Crystal	Symmetry	System	Functional	Remark	Result
a 5-atom Fe cluster on monolayer MoTe2	-	unreacted with the surface	r2SCAN+rVV10	this method missed its lab check; the flat form isn't level	E_upright/heaped − E_flat -0.40 eV
4H-SiC	-	complex formed by beryllium substituting for silicon and beryllium substituting for silicon, 4H polytype, charge -1, spin 1/2, on the hexagonal site of Si and the hexagonal site of Si, about C1 symmetry, nucleus: Si with 4 C at 1.86 to 1.90 Å, 1.86 Å from the atom with the most spin	PBEsol on HSE06 geometries	-	Voronoi atomic spin population ρ 0.008 electrons
wurtzite AlN	No. 186	complex formed by a vacancy on the nitrogen sublattice and zirconium substituting for aluminum, charge +1, spin 1/2, about Cs symmetry, nucleus: Al with 4 N at 1.87 to 1.89 Å, 3.18 Å from the atom with the most spin, mean of 2 alike	PBEsol on HSE06 geometries	the isotropic part lacks core polarization	a_iso(²⁷Al) 6.41 MHz; ²⁷Al anisotropic hyperfine constant b (A∥ = a + 2b) 0.68 MHz
orthorhombic HfSi2	No. 63	C49 structure, axes c < a < b, in shear on (010) along [001], other stresses relaxed	r2SCAN meta-GGA	-	strain normal to the shear plane at 1.4% shear strain 0.0 %; strain normal to the shear plane at 3.5% shear strain 0.1 %; strain normal to the shear plane at 7% shear strain 0.4 %; strain normal to the shear plane at 10.5% shear strain 0.9 %; strain normal to the shear plane at 14% shear strain 1.7 %; strain normal to the shear plane at 17.5% shear strain 2.6 %
InP	F-43m	Sn on In's site at the In core of the 30° Shockley partial, Burgers vector 1/6⟨112⟩, line along ⟨110⟩, glide plane (111), core structure: glide set, with its core atoms paired along the line, one defect per 16.7 Å of line	r2SCAN meta-GGA	-	dNN(Sn), bulk, q = +1 2.54 Å; Löwdin atomic charge on Sn in the bulk (q = +1) 0.59 e
amorphous Ga-Zn-O with Ga:Zn = 2:1	-	H atom (neighbours Ga at 1.66 Å (which has 3 O), Ga at 1.83 Å (4 O); nearest O at 2.77 and 2.79 Å) at an O vacancy holding one H (charge +1; as H on metal; the missing O was bonded to 3 Ga; nearest metals Ga at 1.8 Å, Ga at 1.9 Å, Ga at 2.9 Å, Ga at 3.5 Å and Zn at 3.5 Å)	r2SCAN meta-GGA	such values missed their lab check, which had only other elements; a learned potential made the glass	²H C_Q 0.068 MHz; asymmetry parameter η of the electric field gradient tensor 0.32
Al(CH3)2 on iPr-amd-precovered Al/Ni-terminated NiAl(110) (1.2 iPr-amd/nm²)	-	1.64 nm² cell, iPr-amd: N,N'-diisopropylacetamidinate	rev-vdW-DF2	-	net Bader charge of the adsorbate 0.42 e; ΔWF on adsorption 0.12 eV; highest harmonic wavenumber of the adsorbate 2991 1/cm
SnF4(001)	-	reaction Sn* + 4 F* + 2 Zn(C2H5)2(g) → Sn vacancy + SnF2(C2H5)2(g) + 2 ZnF(C2H5)(g) at a top Sn atom (originally bonded to 6 F), 1.65 nm² cell	HSE06-D3(BJ)//r2SCAN+rVV10	r2SCAN+rVV10 missed its lab check on which materials etch	overall reaction energy, normalized per atom removed 2.43 eV
Si-N cleavage reaction in silicon nitride wet etching by aqueous HF2⁻ (model cluster Si(NH2)3-NH2)	-	2 further explicit waters, etchant at 1 mol/L, associative path	PBE0-D3(BJ)/SMD//B3LYP-D4	this method missed its lab check; the change with temperature is unreliable; ωB97M-V's Si-N barriers are far below those from measured etch rates	common logarithm of the transition-state theory (TST) rate per bond per second in 1 molar etchant at 80 °C 4.6
amorphous In-Zn-O with In:Zn = 2:1	-	Zn atom (bonded to 5 O at 1.97 to 2.14 Å), defect-free, quenched sample 3	r2SCAN meta-GGA	such values missed their lab check; a learned potential made the glass	⁶⁷Zn NMR quadrupolar coupling parameter C_Q 10.3 MHz; asymmetry parameter η of the electric field gradient tensor 0.75
amorphous multicomponent oxide with In, Ga and Zn cations in a mole ratio of 5:1:6	-	O atom (neighbours Zn at 2.00 Å (which has 4 O), In at 2.09 Å (4 O), Zn at 2.11 Å (4 O), In at 2.30 Å (6 O); 2.69 Å from the defect) at an O vacancy (charge +2; the missing O was bonded to 2 In and 2 Zn; nearest metals Zn at 2.1 Å, In at 2.2 Å, In at 2.3 Å, Zn at 2.4 Å and Zn at 3.2 Å)	LAK ΔSCF on r2SCAN geometries	not checked against measurements; a learned potential made the glass; without the cell's charged background, about 0.2 eV higher per unit of positive charge	ΔEB(O 1s) with respect to the pristine-film O average 0.58 eV
ordered Hf0.5Zr0.5O2	No. 7	scandium substituting for hafnium, polar orthorhombic phase, Hf and Zr in alternate (001) planes, charge +1, spin 1, about C1 symmetry, nucleus: O with 2 Zr at 2.06 to 2.14 Å and 1 Hf at 2.15 Å, 2.68 Å from the atom with the most spin	HSE06 hybrid DFT	a lower, rearranged state exists	net p-electron spin within the atom's projector augmented-wave sphere 0.036 electrons
an O vacancy with added H near the interface of orthorhombic Hf0.5Zr0.5O2(100) on amorphous Al2O3	-	0.0 Å into the amorphous Al2O3 from interface 1	HSE06 hybrid DFT	one site in one model; this method missed its lab check	CTL (+1/-1) relative to the o-Hf0.5Zr0.5O2 VBM 5.08 eV
freestanding ZrO2 membrane with (001) faces and 6 cation layers, derived from the polar oIII polymorph (Pca2_1)	-	polar axis c, 1×2 cell, with 2 × (OH⁻ added on the positive face and H⁺ added on the negative face), doped with 2 Gd for Zr and 1 O vacancy per 53 Å² cell, dopants in the middle layers	r2SCAN on r2SCAN+rVV10 geometries	not checked against measurements; the doped film is only metastable; includes a rearrangement of a face	solution energy relative to bixbyite Gd2O3 and monoclinic ZrO2 -0.098 eV per Gd
InAlP2:Zn (P-4m2, [Zn] = 3.4×10²⁰ cm⁻³, 3.12% of Al sites)	-	ordered alloy, periodic array of neutral dopants, at the undoped r2SCAN lattice, no spin-orbit coupling	r2SCAN meta-GGA	not checked against measurements	εv − εF 0.142 eV; E_CBM − EF 2.038 eV
O2 adsorbed on hydroxylated α-Al2O3(0001), with 5.1 terminal OH and 5.1 bridging OH per nm²	-	coverage 0.73 per nm², intact	r2SCAN+rVV10	-	deformation energy of the surface 0.02 eV; adsorbate deformation energy 0.00 eV; adsorbate-surface interaction energy E_int at the adsorbed geometry -0.14 eV; nonlocal dispersion component of E_ads -0.10 eV; ΔZPVE upon adsorption 0.02 eV; highest harmonic vibrational frequency of the adsorbate 1625 1/cm
Mo(NH3)P(PF3)_ads → MoP(PF3)_ads + NH3_ads on Mo2N(001) (β phase, Mo/N surface termination)	-	-	harmonic transition-state theory on RPBE//rev-vdW-DF2	the program warned about an electronic state	log10 of the reverse rate constant in s⁻¹ at 300 °C, per site at unit coverages 9.1
the intermediate in the aqueous cleavage of the Si-O bond of Si(OSiH3)(CH3)2-OSiH3 (a cluster model of a low-k organosilicate) by water (helped by NH3)	-	3 further explicit waters, etchant at 1 mol/L, associative path; at this point: adduct	B3LYP-D4/C-PCM	-	length of the Si–O bond to the leaving group 1.894 Å
single Ir dopant replacing a host atom 1.9 Å under the Pd(100) surface	-	-	RPBE on rescaled rev-vdW-DF2 geometries	the same calculation in rev-vdW-DF2 missed its lab check on pure metals	substitution energy of Ir for Pd relative to bulk Ir and bulk Pd 0.42 eV; E_seg (vs. equivalent site 3.9 Å deep, negative when this site is preferred) 0.03 eV
C54 TiSi2 with Mg substituted on Ti sites at the (113) twin boundary	-	one solute atom per 0.72 nm², with a the shortest axis and c the longest	DFT (PBEsol)	not checked against measurements; the fracture surfaces are metastable	effect of solute on work of separation, per solute atom, Rice-Wang (positive = cohesion-enhancing, negative = embrittling), ground-state solute site on either fracture surface -1.52 eV
Rh(CH2CHCH2)(CO)2(a) → Rh(CO)2(a) + CH2CHCH2(a) on Rh(211) precovered with 7.5 × 10¹⁴ CO/cm²	-	1.07 nm² cell	harmonic transition-state theory on RPBE//rev-vdW-DF2	the layer rearranges into a higher form than its reference, and a lower one may exist; may be too fast, as any rise to the separated fragments isn't counted	common logarithm of the reaction probability per surface collision from the gas phase at 300 °C, layer blocking not included -21.2
amorphous multicomponent oxide with In, Ga and Zn cations in a mole ratio of 10:1:1	-	O atom (neighbours In at 2.05 Å (which has 5 O), In at 2.07 Å (6 O), In at 2.12 Å (5 O)), defect-free, quenched sample 5, 1 eV broadening, energy scale calibrated to ZnO's measured peak	LAK with a full core hole on r2SCAN geometries	not checked against measurements; a learned potential made the glass	cross section at the 1st of 2 maxima in the O K-edge NEXAFS spectrum 1.08 Mb; O K-edge absorption cross section at the 2nd of 2 peaks 0.58 Mb
h-BN	No. 194	complex formed by a nitrogen-on-boron antisite and magnesium substituting for boron, at the measured lattice, charge 0, spin 1/2, about C1 symmetry, nucleus: N with 3 B at 1.43 to 1.44 Å, 2.87 Å from the atom with the most spin	PBEsol on HSE06 geometries	-	isotropic hyperfine parameter A_iso of ¹⁴N 0.39 MHz; ¹⁴N anisotropic hyperfine constant b (A∥ = a + 2b) 1.92 MHz; CQ(¹⁴N) -0.38 MHz; Voronoi atomic spin population ρ 0.036 electrons
Langmuir–Hinshelwood step Pt(acac)2* + O* → Pt(acac)* + CH3C(O)2CHC(CH3)O* over Pt(111)	-	acac: acetylacetonate	rev-vdW-DF2	this method missed its lab check; the saddle is only one stage's, and another may be higher; DFT didn't follow the whole path	reaction barrier referenced to the separately adsorbed reactants 1.59 eV